compound; symmetry; theory; formation energy from the elements [eV atom⁻¹]
Ga2CuMg3Ho3; P-62m, #189; r2SCAN meta-GGA; -0.48